Simulation summary

Task: estimate the DFT (r2SCAN) result for tetragonal Ga₂CoMn [P4/mmm, tetragonal].
Answer: ħω_p (intraband, unscreened) 4.76 eV, lowest of the three principal unscreened plasma energies 4.32 eV, lowest plasmon excitation energy 17.92 eV, total solar absorptance of an opaque surface 48 %, T_lum (film thickness 10 nm) 28 % and energy width ΔE of the hyperbolic window 0.00 eV

Task: estimate the DFT (r2SCAN) result for Ti6FeRh [I4/mmm].
Answer: Im ε_inter at ħω = 3 eV 19 and Im ε_inter at ħω = 5 eV 7.6

Q: What does r2SCAN+U give for trigonal SnCeLiBr₆ [P3̄1c, trigonal]?
A: The magnetic moment per atom is 0.11 μ_B/atom.

Q: What does hybrid DFT (HSE06) give for triclinic Hg₂CuCaF₈ [P1̄, triclinic]?
A: The computed energy gap is 4.03 eV.

Task: estimate the r2SCAN+rVV10 result for hexagonal BaLiSb [P6₃/mmc, hexagonal].
Answer: ∂Eg/∂p -60.6 meV/GPa, computed band gap volume deformation potential 2.01 eV, computed direct-gap volume deformation potential aV 1.45 eV and bulk modulus (K) 33.2 GPa

Q: What does hybrid DFT (HSE06) give for rhombohedral ScYN₂ [R3̄m, rhombohedral]?
A: The computed minimum direct energy gap is 1.71 eV and the computed band gap including spin-orbit coupling is 0.94 eV.

Q: What does DFT (r2SCAN) give for tetragonal Sn₂Mg₂La [I4/mmm, tetragonal]?
A: The NN Sn–Sn separation is 2.86 Å, the closest Mg–Sn contact distance is 2.89 Å and the closest La–Sn contact distance is 3.54 Å.

Q: What does r2SCAN+rVV10 give for orthorhombic ordered Ba₀.₅Ca₀.₅Te [Pmmn, orthorhombic]?
A: The hole effective mass along the b axis is 0.44 mₑ, the hole effective mass along c is 0.74 mₑ and the hole effective mass along [100] is 0.78 mₑ.

Q: What does DFT (r2SCAN) give for hexagonal CuLi₂P [P6₃/mmc, hexagonal]?
A: The ⟨V_Bader⟩(Li) is 3.5 Å3, the ⟨V_Bader⟩(Cu) is 17.6 Å3 and the ⟨V_Bader⟩(P) is 29.0 Å3.

Task: estimate the DFT (r2SCAN) result for tetragonal RhMnYGe₂ [I4̄m2, tetragonal].
Answer: electric field gradient (EFG) Vzz at yttrium nuclei -1.44 ×10²¹ V/m², (Vxx − Vyy)/Vzz at the Y site 0.42, electric field gradient (EFG) Vzz at manganese nuclei -0.86 ×10²¹ V/m², (Vxx − Vyy)/Vzz at the Mn site 0.87, magnitude of CQ(Mn) 6.89 MHz and highest pure quadrupole resonance frequency of manganese 1.86 MHz

Q: What does DFT (r2SCAN) give for hexagonal Pt₂EuNaP₂ [P6₃/mmc, hexagonal]?
A: The density of states at the Fermi energy including spin-orbit interaction is 0.88 per eV per atom.

Q: What does DFT (r2SCAN) give for monoclinic SrPdP₂O₈ [C2/c, monoclinic]?
A: The conduction-band density-of-states effective mass is 5.4 mₑ, the 300 K effective density of conduction-band states NC is 3.1e+20 cm^-3, the energy separation to the next conduction band is 0.00 eV, the hole effective mass mh* is 4.2 mₑ, the density of states effective mass of holes is 6.9 mₑ and the Nv at 300 K is 4.6e+20 cm^-3.